First-principles data

According to r2SCAN meta-GGA, Fe5Tl2O9 in P-3m1 has a theoretical band gap of 0.00 eV. According to PBE0, wurtzite manganese monoxide in P63mc has a theoretical band gap of 2.68 eV. In the lab, MnO (manganosite, Fm-3m) shows a band gap of 3.6 eV. According to HSEsol, NaZnP in P4/nmm has a theoretical band gap of 1.67 eV. At the HSE06 hybrid DFT level, Au3Ba2Ra4As3 in P-3m1 shows a theoretical band gap of 0.97 eV. At the r2SCAN meta-GGA level, LiMnAs in P42/mmc shows a theoretical band gap of 1.24 eV. According to HSE06 hybrid DFT, CuKF2 in I41/amd has a theoretical band gap of 3.43 eV. According to DD-r2SCANH with spin-orbit coupling, HfCu3LiS4 in P-43m has a theoretical band gap of 3.51 eV. At the HSE06 with spin-orbit coupling level, Au3Rb3Sb2 in R-3m shows a theoretical band gap of 1.56 eV. According to HSE06 hybrid DFT, Bi2Y6Se5S7 in Pm has a theoretical band gap of 2.41 eV. At the DFT (PBE) level, Zr3La4O12 in P1 shows a theoretical band gap of 3.92 eV. According to r2SCAN meta-GGA, sodium tetrachlorozincate (Na2ZnCl4) in Fd-3m has a theoretical band gap of 4.81 eV. According to r2SCAN+rVV10, SrCs2ICl3 in Pbcm has a theoretical band gap of 4.63 eV. According to DD-r2SCANH with spin-orbit coupling, potassium hexafluorotantalate(V) (KTaF6) in P42/mcm has a theoretical band gap of 12.57 eV. According to HSE06 hybrid DFT, TiVO4 in Cmmm has a theoretical band gap of 1.99 eV. According to HSE06 hybrid DFT, Sm2O(O2)2 in P4/mbm (remark: 4f levels left out) has a theoretical band gap of 1.77 eV. According to r2SCAN+U, Co8O9 in P-31m has a theoretical band gap of 2.08 eV. At the DFT (PBE) level, CdRh3LaS2 in R-3m shows a theoretical band gap of 0.00 eV. According to r2SCAN meta-GGA, La4AsP2 in Cmc21 has a theoretical band gap of 0.00 eV. According to DFT (PBE), Np2AsTe in R-3m has a theoretical band gap of 0.00 eV. At the HSE06 hybrid DFT level, TlAgCdTe2 in I-4m2 shows a theoretical band gap of 1.01 eV. At the HSE06 hybrid DFT level, TaTlBr6 in F-43m shows a theoretical band gap of 2.62 eV. At the r2SCAN meta-GGA level, zinc-blende chromium mononitride shows a theoretical band gap of 0.00 eV. According to DFT (PBEsol), NaMgCd3P3 in P21/m has a theoretical band gap of 0.31 eV. At the r2SCAN meta-GGA level, OsLi2F5 in I422 shows a theoretical band gap of 0.83 eV.